With HSEsol, we obtain for indium metal (space group P63/m, #176) a D(E) averaged from about 0.4 eV below to about 0.4 eV above EF of 0.425 states/eV per atom.

Calculations on Ir1 La1 Mg1 Si2 (space group I-4m2, #119) with r²SCAN+rVV10 yield a D(E) averaged from about 0.2 eV below to about 0.2 eV above EF of 0.420 states/eV per atom.

With HSE, we obtain for the (11-20) face of La2 Rh1 Se1 (space group R-3m, #166) (8.2 Å film) a D(E) averaged from about 0.2 eV below to about 0.2 eV above EF of 0.548 states/eV per atom.

With r²SCAN, we obtain for As1 Sc2 (space group P-62m, #189) a D(E) averaged from about 0.4 eV below to about 0.4 eV above EF of 0.947 states/eV per atom.

Calculations on the (0001) face of Co3 Ni3 Pt1 (space group P63/m, #176) (4.1 Å film) with r²SCAN yield a work function of 5.0 eV.

With HSE, we obtain for Hf5 In1 Ru4 (space group P4/mmm, #123) (remark: doubtful: it includes the strain energy of another functional's geometry) a ΔEf of -0.8 eV/atom.

Calculations on Al1 K1 S2 (space group C2/c, #15) with GGA-PBEsol yield a bulk modulus of 18 GPa.

With PBEsol+DMFT, we obtain for Mg1 Ni3 (space group P63/mmc, #194) a largest long-lived d-shell local moment in the paramagnetic state of 0.228 Bohr magnetons, a max. d-shell μ_inst of 0.973 Bohr magnetons and a quasiparticle mass enhancement of 2.021.